First-principles data

## YTeO3(NO3) (space group Cmce)
r²SCAN and r²SCAN+rVV10 results
optical permittivity ε_opt: 3.30
ε_ion: 6.16
real part of the refractive index: 1.82
linear birefringence: 0.070
normal-incidence reflectance below the band gap: 0.084
high-frequency polarizability α_∞: 13.3 Å³ per formula unit

## α-PbBiVO5
r2SCAN results
vibrational frequency with the highest IR intensity: 734 1/cm
highest infrared intensity among the vibrational modes: 1986 km/mol
summed IR intensity ΣI_IR: 8385 km/mol
highest LO frequency of the IR-active modes: 896 1/cm

## monoclinic Ba2MgO3 (space group C2/c, #15), electrons as charge carriers
HSE06 + SOC results
thermopower S with 1e+18 carriers/cm³ at 900 K: -732 uV/K
thermopower S with 1e+19 carriers/cm³ at 900 K: -534 uV/K
thermopower S with 1e+20 carriers/cm³ at 900 K: -336 uV/K
thermopower S with 1e+21 carriers/cm³ at 900 K: -146 uV/K

## tetragonal AgHg2AlSe4 (space group I-42m, #121), Al 2p XPS peak, reference: aluminium, in space group 225
r2SCAN results
BE relative to the VBM: 73.20 eV
binding energy shift ΔE_B: 0.50 eV
core-level shift excluding final-state screening: -0.24 eV
core-level shift due to final-state effects: 0.74 eV